Calculated properties

compound; case; method; remark; EB(Hf 4f) − EB(Hf 4f, perfect crystal) [eV]
baddeleyite-type HfO2; Ir_{i} center, charge +3, atom: Hf with 7 O at 2.03 to 2.29 Å and 1 Ir at 2.60 Å, 2.6 Å from the defect; PBEsol ΔSCF on r2SCAN geometries; "such values missed their lab check, which had only other elements; the frozen core may make Hf's shifts 10 to 20% too large"; 0.42